Computed values

compound; space group; case; theory; result
cubic InLi; Pm-3m; -; SCAN; electronic density of states near the Fermi level (within about 0.4 eV) 0.286 states/eV per atom
Ga3Pt2; -; (0001) surface slab, ≈10 Å thick, Ga → Al substitution at the outermost Ga sites; DFT (r2SCAN); electronic density of states near the Fermi level (within about 0.2 eV) 0.186 states/eV per atom